DFT results

DFT (r2SCAN) run on amorphous Ga-Zn oxide (Ga:Zn = 1:2), Zn atom (bonded to 4 O at 1.92 to 1.98 Å) (the lower in coupling of 2 such), defect-free, quenched sample 6 (remark: such values missed their lab check; a learned potential made the glass) finished: ⁶⁷Zn NQCC (C_Q) = 7.8 MHz, EFG asymmetry parameter η = 0.80
HSE06 on r2SCAN geometries run on amorphous Ga-Zn mixed oxide with a molar Ga-to-Zn ratio of 1:1, Zn atom (bonded to 4 O at 1.93 to 1.97 Å), defect-free quenched configuration #6 (remark: such values missed their lab check; a learned potential made the glass) finished: ⁶⁷Zn NQCC (C_Q) = 26.6 MHz
DFT (r2SCAN) run on amorphous Ga-Zn mixed oxide with a molar Ga-to-Zn ratio of 1:5, Zn atom (bonded to 4 O; 4.00 Å from the defect) at an O vacancy holding two H (charge 0; as two H on metals; the missing O was bonded to 1 Ga and 3 Zn; nearest metals Zn at 1.6 Å, Ga at 2.0 Å, Zn at 2.2 Å, Zn at 2.3 Å and Ga at 3.3 Å) (remark: such values missed their lab check; a learned potential made the glass) finished: ⁶⁷Zn NQCC (C_Q) = -21.9 MHz, EFG asymmetry parameter η = 0.52
HSE06 on r2SCAN geometries run on amorphous In-Ga-Zn oxide (In:Ga:Zn = 2:1:3), Zn atom (bonded to 4 O; 2.78 Å from the defect) at interstitial H (charge -1; as a hydroxyl; nearest metals Zn at 2.2 Å, In at 2.4 Å, In at 2.6 Å, Zn at 2.7 Å and Zn at 2.8 Å) (remark: such values missed their lab check; a learned potential made the glass; it may ionize in a larger cell; metals trap two of the electrons, and in HSE06 such forms are almost never as stable as charge +1) finished: ⁶⁷Zn NQCC (C_Q) = 26.9 MHz
HSE06 on r2SCAN geometries run on amorphous In-Zn mixed oxide with a molar In-to-Zn ratio of 1:5, Zn atom (bonded to 4 O at 1.95 to 2.11 Å), defect-free quenched configuration #6 (remark: such values missed their lab check; a learned potential made the glass) finished: ⁶⁷Zn NQCC (C_Q) = 36.0 MHz
LAK on r2SCAN geometries run on amorphous 1:1:2 indium-gallium-zinc oxide, Zn atom (bonded to 5 O; 3.91 Å from the defect) at an O vacancy (charge 0; the missing O was bonded to 2 Ga and 1 Zn; nearest metals Zn at 1.5 Å, Ga at 1.8 Å, Ga at 2.1 Å, Zn at 3.1 Å and Zn at 3.3 Å) (remark: such values missed their lab check; a learned potential made the glass; includes a lasting rearrangement of the glass; the sign means little, as η is near 1) finished: ⁶⁷Zn NQCC (C_Q) = 28.9 MHz
HSE06 on r2SCAN geometries run on amorphous In-Ga-Zn oxide (In:Ga:Zn = 5:1:6), Zn atom (bonded to 4 O at 1.92 to 2.12 Å), defect-free, quenched sample 6 (remark: such values missed their lab check; a learned potential made the glass) finished: ⁶⁷Zn NQCC (C_Q) = 40.3 MHz
HSE06 on r2SCAN geometries run on amorphous 1:3:6 indium-gallium-zinc oxide, Zn atom (bonded to 4 O; 3.71 Å from the defect) at interstitial H (charge -1; as H on metal; nearest metals Zn at 1.7 Å, Zn at 1.7 Å, Zn at 3.1 Å, Zn at 3.1 Å and Zn at 3.3 Å) (remark: such values missed their lab check; a learned potential made the glass; usually not the lowest form at this charge) finished: ⁶⁷Zn NQCC (C_Q) = 11.7 MHz
HSE06 on r2SCAN geometries run on amorphous In-Zn mixed oxide with a molar In-to-Zn ratio of 1:2, Zn atom (bonded to 3 O at 1.91 to 1.93 Å), defect-free quenched configuration #4 (remark: such values missed their lab check; a learned potential made the glass) finished: ⁶⁷Zn NQCC (C_Q) = 47.0 MHz
DFT (r2SCAN) run on amorphous In-Zn oxide (In:Zn = 1:3), Zn atom (bonded to 4 O at 1.94 to 1.98 Å), defect-free, quenched sample 6 (remark: such values missed their lab check; a learned potential made the glass) finished: ⁶⁷Zn NQCC (C_Q) = 16.9 MHz, EFG asymmetry parameter η = 0.70
HSE06 on r2SCAN geometries run on amorphous 1:1:4 indium-gallium-zinc oxide, Zn atom (bonded to 4 O; to 5 O without the defect; 2.64 Å from the defect) at an O vacancy holding one H (charge +1; as H on metal; the missing O was bonded to 1 In, 1 Ga and 2 Zn; nearest metals Ga at 1.8 Å, Zn at 2.0 Å, In at 2.5 Å, Zn at 2.6 Å and Ga at 3.2 Å) (remark: such values missed their lab check; a learned potential made the glass) finished: ⁶⁷Zn NQCC (C_Q) = 36.6 MHz
HSE06 on r2SCAN geometries run on amorphous In-Ga-Zn oxide (In:Ga:Zn = 1:2:1), Zn atom (bonded to 4 O; 3.11 Å from the defect) at interstitial H (charge -1; as a hydroxyl; nearest metals Ga at 2.5 Å, In at 2.7 Å, In at 3.0 Å, Ga at 3.1 Å and Zn at 3.1 Å) (remark: such values missed their lab check; a learned potential made the glass; it may ionize in a larger cell; metals trap two of the electrons, and in HSE06 such forms are almost never as stable as charge +1) finished: ⁶⁷Zn NQCC (C_Q) = -23.2 MHz
HSE06 on r2SCAN geometries run on amorphous 1:3:2 indium-gallium-zinc oxide, Zn atom (bonded to 5 O; 3.34 Å from the defect) at an O vacancy holding one H (charge +1; as H on metal; the missing O was bonded to 2 Ga and 1 Zn; nearest metals Ga at 1.8 Å, Ga at 1.9 Å, Zn at 2.2 Å, Ga at 2.9 Å and Zn at 3.4 Å) (remark: such values missed their lab check; a learned potential made the glass) finished: ⁶⁷Zn NQCC (C_Q) = -16.0 MHz
HSE06 on r2SCAN geometries run on amorphous In-Zn mixed oxide with a molar In-to-Zn ratio of 2:1, Zn atom (bonded to 4 O; 3.89 Å from the defect) at an O vacancy with one H 3.3 Å away (charge -1; as H on metal; the missing O was bonded to 3 In and 1 Zn; the metals nearest to the vacant site are In at 1.8 Å, In at 1.9 Å, In at 2.0 Å, In at 3.4 Å and In at 3.5 Å) (remark: such values missed their lab check; a learned potential made the glass; metals trap two of the electrons, and in HSE06 such forms are almost never as stable as charge +1) finished: ⁶⁷Zn NQCC (C_Q) = -21.5 MHz